Calculated properties

compound & system & theory & remark & work function [eV] \\
\hline
TaSSe & isolated sheet, +1% biaxial strain in its plane & r2SCAN & doubtful & 5.9 \\
NbMoS$_{3}$Se & isolated sheet, +0.5% biaxial strain in its plane & AM05 & doubtful & 5.9 \\